| Crystal | System | Functional | Remark | Mean H-O ICOHP for added H bonded to 1 O [eV] | ICOBI_avg (H–O) for added H with 1 H–O bonds |
|---|---|---|---|---|---|
| bare ZrO2(001) (monoclinic, rearranged, 16.8 HF adsorbed per nm²) | cell area 1.07 nm² | r2SCAN+rVV10 | a rebuilt layer, which a real surface needn't reach; from a provisional projection | -9.29 | 0.73 |